Formula & Symmetry & System & Theory & Cubic anharmonicity of the forces at classical thermal amplitudes as a percentage of the harmonic term & Percentage of the inverse lifetime of heat-carrying phonons due to four-phonon collisions & Percentage contribution of tunneling to thermal conductivity \\
\hline
CuMnTeO6 & P42nm & for T = 300 K & r2SCAN+U & 15 & 4 & 3 \\
NiCoFeO4 & Imma & for T = 600 K & r2SCAN+U & 23 & 6 & 3 \\